PET-MAD-S 1.6 (machine-learned potential) predicts that Ga4N3As [#156] (-3% uniaxial strain parallel to [1-100]) (remark: without LO-TO splitting) has a highest zone-center phonon of 662 cm⁻¹. r2SCAN predicts that tetragonal PdO [#131] has an elastic constant C44 of 26.18 GPa, a Poisson's ratio (Hill average) of 0.406, a longitudinal speed of sound in a polycrystal of 5.316 km/s, a transverse speed of sound in a polycrystal of 2.117 km/s and an elastic Debye temperature of 307.4 K.